Calculated properties

CuTi$_{8}$N$_{4}$S$_{8}$ (R$\bar{3}$m) by r2SCAN → volume 14.3 Å³/atom
indium iridium oxide InIr$_{2}$O$_{6}$ (Cmmm) by SCAN → crystal density 9.67 g/cm3, N(E$_{F}$) 0.24 per eV per atom